* orthorhombic NiFe5Hf6 (Immm): HSE06 N(E) within ~0.4 eV of E_F 0.392 states/eV per atom
* tetragonal SnCoLa5 (P4/mmm): BEEF-vdW N(E) within ~0.4 eV of E_F 1.292 states/eV per atom
* rhombohedral Al4GaAsSb4(11-20) surface (R3m), 8.6 Å thick: r²SCAN mean nearest-neighbour distance 2.591 Å, distance between the top and bottom atomic planes of the slab 7.171 Å, shortest interatomic contact 2.424 Å
* rhombohedral CdPbSeTe (R3m), Se_Pb×, 28-atom supercell: SCAN0 calculated largest eigenvalue gap in the neighborhood of the Fermi level 2.669 eV, calculated E_LUMO − E_HOMO 2.669 eV
* tetragonal Zn2Pd9Hf (P4/mmm): HSE12s N(E) within ~0.4 eV of E_F 0.577 states/eV per atom
* orthorhombic ZnTi2N(001) surface (Cmcm), 6.2 Å thick: MS-B86bl (remark: doubtful: it includes the strain energy of another functional's geometry) surface energy per unit area 1.70 J/m2
* Sn2TiS6, substitutional vanadium on the Sn site in a sheet, 12.5% V doping: N12-SX calculated E_LUMO − E_HOMO 1.316 eV, total spin magnetic moment of the cell 1 μB, highest spin moment of any atom 0.934 μB
* tetragonal CuSrF4 (I4/mcm), Vac_Sr×, 24-atom supercell: r2SCAN+rVV10 calculated largest eigenvalue gap in the neighborhood of the Fermi level 3.664 eV, calculated E_LUMO − E_HOMO 0.000 eV
* rhombohedral Sn3Ca4GeN8 (R-3m), In_Sn, sublattice concentration 1/6: PET-OMat-S (machine-learned potential) energy of substitution 0.89 eV
* cubic MoVNb2 (Fm-3m), Mo_V×, 32-atom supercell, referenced to the pure elements: SevenNet-0 (machine-learned potential) formation energy -0.62 eV
* Sr3In4Ga2 (C2/m), (010) surface, 9.7 Å film: r2SCAN+SOC N(E) within ~0.2 eV of E_F 0.606 states/eV per atom
* rhombohedral NiRu5 (R32), Co_Ni, sublattice concentration 1/4: LDA (remark: doubtful: it includes the strain energy of another functional's geometry) energy of substitution -0.14 eV
* monoclinic ordered In2S1.5Se1.5 (Pm), 2D sheet, layer count 2: r2SCAN+D3(BJ) (remark: doubtful: the gap is so narrow that the bands may be crossed or inverted) calculated minimum direct energy gap 0.141 eV
* tetragonal PdNb2Si2(100) surface (P4/mbm), 9.6 Å thick: PBEsol work function Φ 3.91 eV
* orthorhombic ScSbTe3(010) surface (Pnma), 8.4 Å thick: HSE06 E_vac − E_CBM 4.01 eV
* orthorhombic Al4NiPtAgIr (Amm2): SCAN+rVV10 (remark: doubtful: it includes the strain energy of another functional's geometry) formation enthalpy -0.78 eV/atom
* rhombohedral Pb2InLiO6 (R3), In_Pb× (site 2 of 2), 30-atom supercell: AM05 total spin magnetic moment of the cell 0.999 μB, highest spin moment of any atom 0.115 μB
* tetragonal CoHfGe2(100) surface (P4/nmm), 11.3 Å thick: HSE06 work function Φ 4.30 eV
* Hf2VIn (P4/mmm), Ta substituting for V, 1 in 8: PBEsol N(E) within ~0.4 eV of E_F 1.087 states/eV per atom
* PtPd2Ge4 (R-3m): PET-MAD-S 1.6 (machine-learned potential) (remark: without LO-TO splitting) highest-frequency Γ mode without LO–TO splitting 220 cm-1
* rhombohedral InScO3 (R3), Cd_In (site 1 of 2), sublattice concentration 1/8: r²SCAN unit cell dimension a 5.463 Å, length of lattice vector c 15.10 Å, mean dopant-site bond length (CN = 6) 2.239 Å, change in average atomic volume 0.906 %
* monoclinic Mn2Y3Ge7 (P2/m), Ge_Mn×, 24-atom supercell: LDA N(E) within ~0.4 eV of E_F 0.589 states/eV per atom
* trigonal AlAg5(11-20) surface (P-3m1), 8.7 Å thick: HSE06 (remark: doubtful) N(E) within ~0.2 eV of E_F 0.332 states/eV per atom
* monoclinic PtLaGe2 (P2_1/m): PBEsol N(E) within ~0.4 eV of E_F 0.391 states/eV per atom